{"compound": "tetragonal Mo₂Tc₅Ge₂", "space_group": "I4/mmm, #139", "method": "r²SCAN", "modulus of rigidity (G) [GPa]": 107, "elastic modulus (E) [GPa]": 284}
{"compound": "orthorhombic Zr₂O₃S", "space_group": "Pcca, #54", "method": "r²SCAN", "modulus of rigidity (G) [GPa]": 92, "elastic modulus (E) [GPa]": 237}
{"compound": "tetragonal CaY₂Bi₂Te₃", "space_group": "P4/nmm, #129", "method": "r²SCAN+rVV10", "modulus of rigidity (G) [GPa]": 33, "elastic modulus (E) [GPa]": 82}
{"compound": "ScTiPd6", "space_group": "Fm-3m", "method": "r²SCAN", "modulus of rigidity (G) [GPa]": 82, "elastic modulus (E) [GPa]": 213}
{"compound": "orthorhombic CaPtGa", "space_group": "Pnma, #62", "method": "r²SCAN", "modulus of rigidity (G) [GPa]": 25, "elastic modulus (E) [GPa]": 70}
{"compound": "triclinic TiSnF₆", "space_group": "P1, #1", "method": "r²SCAN", "modulus of rigidity (G) [GPa]": 13, "elastic modulus (E) [GPa]": 30}
{"compound": "tetragonal NaY₃Se₄", "space_group": "I4/mmm, #139", "method": "r²SCAN", "modulus of rigidity (G) [GPa]": 42, "elastic modulus (E) [GPa]": 106}
{"compound": "P2-NaCoO₂", "method": "r²SCAN+U", "modulus of rigidity (G) [GPa]": 97, "elastic modulus (E) [GPa]": 243}
{"compound": "hexagonal K₂Cu₂SeS", "space_group": "P6̄m2, #187", "method": "r²SCAN+rVV10", "modulus of rigidity (G) [GPa]": 29, "elastic modulus (E) [GPa]": 71}
{"compound": "orthorhombic HfTa₂Nb₅", "space_group": "Cmmm, #65", "method": "r²SCAN", "modulus of rigidity (G) [GPa]": 33, "elastic modulus (E) [GPa]": 92}
{"compound": "rhombohedral PtSnO₃", "space_group": "R3̄, #148", "method": "r²SCAN+rVV10", "modulus of rigidity (G) [GPa]": 23, "elastic modulus (E) [GPa]": 59}
{"compound": "monoclinic CuHg₃O₄", "space_group": "P2₁/c, #14", "method": "r²SCAN+U", "modulus of rigidity (G) [GPa]": 22, "elastic modulus (E) [GPa]": 60}
{"compound": "triclinic LiGeTe₂", "space_group": "P1̄, #2", "method": "r²SCAN", "modulus of rigidity (G) [GPa]": 11, "elastic modulus (E) [GPa]": 29}
{"compound": "tetragonal Tl₃VO₅", "space_group": "P4/nmm, #129", "method": "r²SCAN+U", "modulus of rigidity (G) [GPa]": 19, "elastic modulus (E) [GPa]": 52}
{"compound": "triclinic Cs₅NiO₂(O₂)₂", "space_group": "P1̄, #2", "method": "r²SCAN+U", "modulus of rigidity (G) [GPa]": 9, "elastic modulus (E) [GPa]": 24}
{"compound": "La8Pt3Te5", "space_group": "R-3m", "method": "r²SCAN", "modulus of rigidity (G) [GPa]": 17, "elastic modulus (E) [GPa]": 47}